DFT results

Compound, Space group, System, Functional, Result
NaV(SO4)2, C2/m, at 300 K, r²SCAN+U, "median phonon lifetime (heat-carrying modes, κ_max direction) 1.3 ps"
orthorhombic KAgCO3, Ibca, 300 K, r²SCAN, median τph (heat carriers) 5.5 ps
orthorhombic BaSO4, Pnma, 300 K, r²SCAN, median τph (heat carriers) 2.6 ps
SrTc2O8, R-3, at 300 K, r²SCAN, median τph (heat carriers) 3.7 ps
monoclinic NaBS2O8, P2/c, 300 K, r²SCAN, "median phonon lifetime (heat-carrying modes, κ_max direction) 1.1 ps"
monoclinic AgRu(SO4)2, C2/m, 300 K, r²SCAN, median lifetime of heat-carrying phonons along the direction of lowest thermal conductivity 2.1 ps
orthorhombic Tm(OH)2Cl, Pnma, 300 K, r²SCAN+rVV10, median lifetime of heat-carrying phonons along the direction of lowest thermal conductivity 28 ps
monoclinic V(SO4)2, C2/m, 300 K, r²SCAN+U+rVV10, median lifetime of heat-carrying phonons along the direction of lowest thermal conductivity 4.2 ps
monoclinic FeH2P2O7, C2/c, 300 K, r²SCAN+U, median τph (heat carriers) 5.7 ps
triclinic AuSiF6, P-1, 300 K, r²SCAN+rVV10, median lifetime of heat-carrying phonons along the direction of lowest thermal conductivity 7.3 ps
triclinic KAlH4P4O14, P-1, 300 K, r²SCAN+rVV10, median lifetime of heat-carrying phonons along the direction of lowest thermal conductivity 5.3 ps
Ti(SO3)2, P21/c, at 300 K, r²SCAN+U, median lifetime of heat-carrying phonons along the direction of lowest thermal conductivity 1.2 ps
triclinic AgNi(SO4)2, P-1, 300 K, r²SCAN+U, median lifetime of heat-carrying phonons along the direction of lowest thermal conductivity 2.8 ps
rhombohedral Mn3PtS8, R-3m, 600 K, r²SCAN+rVV10, median lifetime of heat-carrying phonons along the direction of lowest thermal conductivity 26 ps